crystal; symmetry; theory; F_vib including zero-point energy at 50 K [meV per atom]; F_vib including zero-point energy at 100 K [meV per atom]; F_vib including zero-point energy at 200 K [meV per atom]; F_vib including zero-point energy at 298 K [meV per atom]; F_vib including zero-point energy at 600 K [meV per atom]; F_vib including zero-point energy at 1000 K [meV per atom]
Ca2N2S; C2/c; r²SCAN; 55; 53; 40; 18; -89; -288
normal spinel magnesium gallium oxide; -; r²SCAN; 73; 72; 66; 53; -21; -174
RbCrUO6(OH)·H2O; P2_1/c, monoclinic; r²SCAN; 117; 114; 101; 82; -10; -181
monoclinic cobalt metagermanate; -; r2SCAN+U; 72; 70; 62; 47; -34; -197